## polar orthorhombic Hf<sub>0.5</sub>Zr<sub>0.5</sub>O<sub>2</sub>(111) thin film (space group Pca2_1) with iridium (111) top and bottom electrodes shorted together, 6 cation planes thick, ordered alloy, fcc Ir strained to fit the film, abrupt single-domain model, polarization counted from cubic fluorite, polarized from bottom to top, with one O vacancy just above cation plane 4 from the bottom (by its place in the cubic fluorite), on a site that is threefold in the bulk, one per 45 Å², neutral cell, planes counted from the interface that the polarization points away from
r²SCAN+rVV10 results
remark: not checked against measurements; the defect may be spread over several sites
mean net Bader charge on the cations of cation layer 1: 2.56 e
mean net Bader charge on the cations of cation layer 2: 2.67 e
mean net Bader charge on the cations of cation layer 3: 2.68 e
mean net Bader charge on the cations of cation layer 4: 2.67 e
mean net Bader charge on the cations of cation layer 5: 2.67 e
mean net Bader charge on the cations of cation layer 6: 2.54 e